## gaseous GeMe3(NHtBu), name: (tert-butylamino)trimethylgermane
ωB97X-D3(BJ) results
central atom–ligand distance d(Ge–C): 1.950 Å
internuclear separation R(Ge–N): 1.847 Å
smallest angle between two Ge–C bonds at the same Ge atom: 109 degrees
θ_max(C–Ge–C): 110 degrees
smallest C–Ge–N bond angle: 104 degrees
widest C–Ge–N angle: 115 degrees

## gaseous GeMe2(OMe)⁺, singlet, cation of: methoxodimethylgermanium
ωB97X-D3(BJ) results
central atom–ligand distance d(Ge–C): 1.908 Å
internuclear separation R(Ge–O): 1.705 Å
carbon–germanium–carbon angle: 130 degrees
smallest C–Ge–O bond angle: 112 degrees
widest C–Ge–O angle: 118 degrees

## gaseous GeMe2(NH2), name: amidodimethylgermanium
ωB97X-D3(BJ) results
central atom–ligand distance d(Ge–C): 1.966 Å
internuclear separation R(Ge–N): 1.852 Å
carbon–germanium–carbon angle: 111 degrees
θ(C–Ge–N): 105 degrees

## gaseous Ge(vinyl)4, name: tetravinylgermane
ωB97X-D3(BJ) results
central atom–ligand distance d(Ge–C): 1.941 Å
smallest angle between two Ge–C bonds at the same Ge atom: 109 degrees
θ_max(C–Ge–C): 110 degrees

## gaseous GeMe3F
PBE0-D3(BJ) results
interatomic distance between the central germanium atom and the carbon atom of the ligand: 1.936 Å
interatomic distance between the central germanium atom and the fluorine atom of the ligand: 1.757 Å
IAO net atomic charge on the central germanium atom: 1.31 e
Bader partial charge on the Ge centre: 1.86 e

## gaseous GeMe3(OCH2CF3)
PBE0-D3(BJ) results
interatomic distance between the central germanium atom and the carbon atom of the ligand: 1.943 Å
interatomic distance between the central germanium atom and the oxygen atom of the ligand: 1.811 Å
IAO net atomic charge on the central germanium atom: 1.21 e
Bader partial charge on the Ge centre: 1.82 e

## gaseous GeMe2Cl⁻, singlet, anion of: chlorodimethylgermanium
ωB97X-D3(BJ) results
central atom–ligand distance d(Ge–C): 2.026 Å
internuclear separation R(Ge–Cl): 2.363 Å
carbon–germanium–carbon angle: 95 degrees
θ(C–Ge–Cl): 94 degrees

## gaseous GeMe2(NH2)2, name: diaminodimethylgermane
ωB97X-D3(BJ) results
central atom–ligand distance d(Ge–C): 1.940 Å
central atom–ligand distance d(Ge–N): 1.851 Å
carbon–germanium–carbon angle: 115 degrees
θ(C–Ge–N): 106 degrees
nitrogen–germanium–nitrogen angle: 116 degrees

## gaseous GeMeCl⁻, doublet, anion of: chloro(methyl)germanium
ωB97X-D3(BJ) results
internuclear separation R(Ge–C): 2.032 Å
internuclear separation R(Ge–Cl): 2.356 Å
θ(C–Ge–Cl): 93 degrees

## gaseous GeMe(OMe)3⁻, doublet, anion of: trimethoxy(methyl)germane
ωB97X-D3(BJ) results
remark: the ion is at best metastable
central atom–ligand distance d(Ge–C): 1.975 Å
minimum center–ligand bond length r(Ge–O): 1.851 Å
max. central atom-ligand distance d(Ge-O): 1.946 Å
smallest C–Ge–O bond angle: 93 degrees
widest C–Ge–O angle: 106 degrees
smallest angle between two Ge–O bonds at the same Ge atom: 93 degrees

## gaseous GeMe3(StBu)⁺, doublet, cation of: (tert-butanethiolato)trimethylgermane
ωB97X-D3(BJ) results
central atom–ligand distance d(Ge–C): 1.932 Å
internuclear separation R(Ge–S): 2.365 Å
smallest angle between two Ge–C bonds at the same Ge atom: 114 degrees
θ_max(C–Ge–C): 117 degrees
smallest C–Ge–S bond angle: 97 degrees
widest C–Ge–S angle: 107 degrees

## gaseous GeMe2(OMe)2, name: dimethoxydimethylgermane
ωB97X-D3(BJ) results
central atom–ligand distance d(Ge–C): 1.933 Å
central atom–ligand distance d(Ge–O): 1.783 Å
carbon–germanium–carbon angle: 117 degrees
smallest C–Ge–O bond angle: 105 degrees
widest C–Ge–O angle: 112 degrees
oxygen–germanium–oxygen angle: 107 degrees

## gaseous GeMe2⁺, doublet, cation of: dimethylgermanium
ωB97X-D3(BJ) results
central atom–ligand distance d(Ge–C): 1.932 Å
carbon–germanium–carbon angle: 119 degrees

## gaseous GeMe3(OAc), name: (acetato)trimethylgermane
ωB97X-D3(BJ) results
central atom–ligand distance d(Ge–C): 1.941 Å
minimum center–ligand bond length r(Ge–O): 1.850 Å
max. central atom-ligand distance d(Ge-O): 2.893 Å
smallest angle between two Ge–C bonds at the same Ge atom: 112 degrees
θ_max(C–Ge–C): 115 degrees
smallest C–Ge–O bond angle: 82 degrees

## gaseous GeMe3(NHtBu)⁺, doublet, cation of: (tert-butylamino)trimethylgermane
ωB97X-D3(BJ) results
central atom–ligand distance d(Ge–C): 1.933 Å
internuclear separation R(Ge–N): 1.986 Å
smallest angle between two Ge–C bonds at the same Ge atom: 114 degrees
θ_max(C–Ge–C): 116 degrees
smallest C–Ge–N bond angle: 100 degrees
widest C–Ge–N angle: 106 degrees

## gaseous GeMe4
PBE0-D3(BJ) results
interatomic distance between the central germanium atom and the carbon atom of the ligand: 1.952 Å
IAO net atomic charge on the central germanium atom: 1.03 e
Bader partial charge on the Ge centre: 1.61 e

## gaseous GeEt2
PBE0-D3(BJ) results
interatomic distance between the central germanium atom and the carbon atom of the ligand: 1.995 Å
IAO net atomic charge on the central germanium atom: 0.50 e
Bader partial charge on the Ge centre: 0.83 e

## gaseous GeMe3(O2CH)
PBE0-D3(BJ) results
interatomic distance between the central germanium atom and the carbon atom of the ligand: 1.933 Å
min. d(Ge-O) (central atom–ligand): 1.858 Å
upper end of the range of central Ge to ligand O distances: 2.957 Å
IAO net atomic charge on the central germanium atom: 1.20 e
Bader partial charge on the Ge centre: 1.79 e

## gaseous Ge(iPr)Cl3
PBE0-D3(BJ) results
interatomic distance between the central germanium atom and the carbon atom of the ligand: 1.946 Å
interatomic distance between the central germanium atom and the chlorine atom of the ligand: 2.141 Å
IAO net atomic charge on the central germanium atom: 1.01 e
Bader partial charge on the Ge centre: 1.82 e

## gaseous GeMe(OH)2⁺, singlet, cation of: dihydroxo(methyl)germanium
ωB97X-D3(BJ) results
internuclear separation R(Ge–C): 1.902 Å
central atom–ligand distance d(Ge–O): 1.701 Å
smallest C–Ge–O bond angle: 120 degrees
widest C–Ge–O angle: 129 degrees
oxygen–germanium–oxygen angle: 111 degrees

## gaseous GeMe2F⁺, singlet, cation of: fluorodimethylgermanium
ωB97X-D3(BJ) results
central atom–ligand distance d(Ge–C): 1.899 Å
internuclear separation R(Ge–F): 1.695 Å
carbon–germanium–carbon angle: 137 degrees
θ(C–Ge–F): 111 degrees

## gaseous Ge(CH2Ph)Cl3
PBE0-D3(BJ) results
interatomic distance between the central germanium atom and the carbon atom of the ligand: 1.944 Å
interatomic distance between the central germanium atom and the chlorine atom of the ligand: 2.138 Å
IAO net atomic charge on the central germanium atom: 1.03 e
Bader partial charge on the Ge centre: 1.84 e

## gaseous GeMe3⁻, singlet, anion of: trimethylgermanium
ωB97X-D3(BJ) results
central atom–ligand distance d(Ge–C): 2.041 Å
carbon–germanium–carbon angle: 96 degrees

## gaseous Ge(CF3)⁺, singlet, rearranged, cation of: (trifluoromethyl)germanium
ωB97X-D3(BJ) results
internuclear separation R(Ge–C): 2.366 Å

## gaseous GeEtCl3, name: trichloro(ethyl)germane
ωB97X-D3(BJ) results
central atom–ligand distance d(Ge–C): 1.928 Å
central atom–ligand distance d(Ge–Cl): 2.131 Å
smallest C–Ge–Cl bond angle: 111 degrees
widest C–Ge–Cl angle: 112 degrees
smallest angle between two Ge–Cl bonds at the same Ge atom: 107 degrees
θ_max(Cl–Ge–Cl): 108 degrees

## gaseous Ge(CH2Ph)Cl3⁺, doublet, cation of: (benzyl)trichlorogermane
ωB97X-D3(BJ) results
central atom–ligand distance d(Ge–C): 2.011 Å
minimum center–ligand bond length r(Ge–Cl): 2.093 Å
max. central atom-ligand distance d(Ge-Cl): 2.106 Å
smallest C–Ge–Cl bond angle: 107 degrees
widest C–Ge–Cl angle: 108 degrees
smallest angle between two Ge–Cl bonds at the same Ge atom: 110 degrees

## gaseous GeMe2Cl2⁻, doublet, anion of: dichlorodimethylgermane
ωB97X-D3(BJ) results
central atom–ligand distance d(Ge–C): 1.974 Å
central atom–ligand distance d(Ge–Cl): 2.433 Å
carbon–germanium–carbon angle: 107 degrees
θ(C–Ge–Cl): 96 degrees
chlorine–germanium–chlorine angle: 160 degrees

## gaseous GeEt3⁺, singlet, cation of: triethylgermanium
ωB97X-D3(BJ) results
central atom–ligand distance d(Ge–C): 1.918 Å
carbon–germanium–carbon angle: 120 degrees